DFT results

Within PBEsol, AlGaInAsSb$_{2}$ (No. 21) (remark: doubtful: the cell and its end members may not have kept one structure) is found to have a ΔE$_{mix}$ vs. F222 In$_{2}$AlAsSb$_{2}$ and F222 Ga$_{2}$AlAsSb$_{2}$ of 9.791 meV per atom.